1. Ga7AlAs8 [F-43m], Li on Ga's site, an ordered alloy, on the 24g site with 4 As neighbours at a mean 2.46 Å: r²SCAN distance from the Li atom to its nearest neighbour, As (charge -2) 2.40 Å, displacement of the Li atom from the lattice site (charge -2) 0.07 Å